Simulation summary

Compound	System	Method	Remark	Initial-state O 1s binding-energy shift (relative to its element's mean in the defect-free film) [eV]	Initial-state O 1s binding-energy shift (relative to the same atom without the defect) [eV]
amorphous 1:3:2 indium-gallium-zinc oxide	O atom (bonded to 2 Ga and 1 Zn; 3.33 Å from the defect) at an O vacancy holding one H (charge -1; as H on metal; the missing O was bonded to 2 Ga and 1 Zn; nearest metals Ga at 1.5 Å, Ga at 1.7 Å, Zn at 2.3 Å, Ga at 3.2 Å and Ga at 3.3 Å)	DFT (r2SCAN)	not checked against measurements; a learned potential made the glass; metals trap two of the electrons, and in HSE06 such forms are almost never as stable as charge +1; without the cell's charged background, about 0.2 eV higher per unit of positive charge; with the core hole its sign may differ	0.47	0.04
amorphous Ga-Zn mixed oxide with a molar Ga-to-Zn ratio of 1:1	O atom (of a hydroxyl; neighbours Ga at 1.88 Å (which has 4 O), Zn at 1.99 Å (4 O); H at 0.985 Å; 0.99 Å from the defect) at interstitial H (charge -1; as a hydroxyl; nearest metals Zn at 2.4 Å, Ga at 2.5 Å, Ga at 2.6 Å, Zn at 2.6 Å and Ga at 2.9 Å)	DFT (r2SCAN)	not checked against measurements; a learned potential made the glass; metals trap two of the electrons; without the cell's charged background, about 0.2 eV higher per unit of positive charge; with the core hole its sign may differ	0.45	0.54
amorphous InGaZnO4	O atom (bonded to 3 In and 1 Zn; 2.85 Å from the defect) at an O vacancy with one H 2.4 Å away (charge -1; as H on metal; the missing O was bonded to 3 In and 1 Ga; the metals nearest to the vacant site are Ga at 1.4 Å, In at 1.9 Å, In at 2.1 Å, In at 2.5 Å and Ga at 3.4 Å)	DFT (r2SCAN)	not checked against measurements; a learned potential made the glass; it may ionize in a larger cell; metals trap two of the electrons, and in HSE06 such forms are almost never as stable as charge +1; without the cell's charged background, about 0.2 eV higher per unit of positive charge; with the core hole its sign may differ	-0.38	0.12
amorphous In-Zn oxide (In:Zn = 5:1)	O atom (bonded to 4 In; 3.84 Å from the defect) at an O vacancy (charge +2; the missing O was bonded to 4 In; nearest metals In at 2.3 Å, In at 2.7 Å, In at 2.7 Å, In at 2.9 Å and In at 3.5 Å)	DFT (r2SCAN)	not checked against measurements; a learned potential made the glass; includes a lasting rearrangement of the glass; without the cell's charged background, about 0.2 eV higher per unit of positive charge; with the core hole its sign may differ	0.32	0.34
amorphous Ga-Zn mixed oxide with a molar Ga-to-Zn ratio of 5:1	O atom (bonded to 2 Ga and 1 Zn; 3.06 Å from the defect) at an O vacancy with one H 2.2 Å away (charge -1; as H on metal; the missing O was bonded to 2 Ga and 1 Zn; the metals nearest to the vacant site are Ga at 1.6 Å, Ga at 1.7 Å, Zn at 2.4 Å, Ga at 3.0 Å and Ga at 3.1 Å)	DFT (r2SCAN)	not checked against measurements; a learned potential made the glass; metals trap two of the electrons; without the cell's charged background, about 0.2 eV higher per unit of positive charge; with the core hole its sign may differ	0.31	0.21
amorphous In-Ga mixed oxide with a molar In-to-Ga ratio of 1:5	O atom (bonded to 3 Ga; 2.93 Å from the defect) at an O vacancy (charge +2; the missing O was bonded to 3 Ga; nearest metals Ga at 2.2 Å, Ga at 2.3 Å, Ga at 2.3 Å, Ga at 3.4 Å and In at 3.4 Å)	DFT (r2SCAN)	not checked against measurements; a learned potential made the glass; without the cell's charged background, about 0.2 eV higher per unit of positive charge; with the core hole its sign may differ	0.23	0.37
amorphous In-Ga-Zn oxide (In:Ga:Zn = 2:3:1)	O atom (bonded to 3 In and 1 Ga; to 2 In and 2 Ga without the defect; 2.39 Å from the defect) at an O vacancy with one H 2.9 Å away (charge -1; as H on metal; the missing O was bonded to 2 In and 2 Ga; the metals nearest to the vacant site are Zn at 0.9 Å, In at 2.2 Å, In at 2.4 Å, Ga at 2.6 Å and Zn at 3.4 Å)	DFT (r2SCAN)	not checked against measurements; a learned potential made the glass; metals trap two of the electrons, and in HSE06 such forms are almost never as stable as charge +1; without the cell's charged background, about 0.2 eV higher per unit of positive charge; with the core hole its sign may differ	-0.01	-0.22
amorphous In-Ga mixed oxide with a molar In-to-Ga ratio of 1:2	O atom (bonded to 3 Ga; 3.77 Å from the defect) at an O vacancy holding one H (charge -1; as H on metal; the missing O was bonded to 2 In and 1 Ga; nearest metals In at 1.9 Å, In at 1.9 Å, Ga at 1.9 Å, In at 3.3 Å and Ga at 3.5 Å)	DFT (r2SCAN)	not checked against measurements; a learned potential made the glass; metals trap two of the electrons, and in HSE06 such forms are almost never as stable as charge +1; without the cell's charged background, about 0.2 eV higher per unit of positive charge; with the core hole its sign may differ	-0.03	-0.07
amorphous Ga2O3	O atom (bonded to 3 Ga; 1.94 Å from the defect) at interstitial H (charge +1; as a hydroxyl; nearest metals Ga at 2.5 Å, Ga at 2.5 Å, Ga at 2.8 Å, Ga at 2.9 Å and Ga at 3.2 Å)	DFT (r2SCAN)	not checked against measurements; a learned potential made the glass; includes a lasting rearrangement of the glass; without the cell's charged background, about 0.2 eV higher per unit of positive charge; with the core hole its sign may differ	0.86	0.27
amorphous In-Zn mixed oxide with a molar In-to-Zn ratio of 2:1	O atom (bonded to 1 In and 2 Zn; to 2 In and 2 Zn without the defect; 3.93 Å from the defect) at an O vacancy holding one H (charge -1; as H on metal; the missing O was bonded to 4 In; nearest metals In at 2.0 Å, In at 2.2 Å, In at 2.3 Å, In at 2.6 Å and Zn at 3.5 Å)	DFT (r2SCAN)	not checked against measurements; a learned potential made the glass; it may ionize in a larger cell; metals trap two of the electrons, and in HSE06 such forms are almost never as stable as charge +1; without the cell's charged background, about 0.2 eV higher per unit of positive charge; with the core hole its sign may differ	-0.11	-0.34
amorphous 3:2:1 indium-gallium-zinc oxide	O atom (bonded to 2 In and 1 Ga; 3.61 Å from the defect) at an O vacancy (charge +2; the missing O was bonded to 3 In; nearest metals In at 2.0 Å, In at 2.3 Å, In at 2.4 Å, Ga at 3.1 Å and Ga at 3.4 Å)	DFT (r2SCAN)	not checked against measurements; a learned potential made the glass; without the cell's charged background, about 0.2 eV higher per unit of positive charge; with the core hole its sign may differ	-0.41	-0.01